DFT-PBEsol predicts that the band of the Si-O stretch of O bonded to Hf and Si (mixed with the bend of OH bonded to Hf and Si; one mode per cell) at the reacting site after the step O-H* + HfCl4 → O-HfCl3* + HCl on α-quartz SiO2(10-10) (7.6 vicinal silanols nm⁻²) (cell area 1.3 nm²) (remark: not checked against measurements; the product may have lower forms; rough, from few k-points) has an infrared intensity (per cell, summed over both in-plane directions) of 700 km/mol.